Crystal & Case & Method & Remark & Core-level C 1s binding-energy shift (relative to C bonded to H and 2 C in gaseous SiPh(OMe)3, a mean over 5 such atoms) [eV] \\
\hline
α-cristobalite SiO2(101) with 4.9 single silanols per nm² & C atom (in a molecule with no bond to the surface; bonded to H and 2 C; one of 5 alike) of intact adsorbed SiPh(OMe)3, coverage 0.61 per nm² & HSE06 ΔSCF on r2SCAN+rVV10 geometries & not checked against measurements & 0.83 \\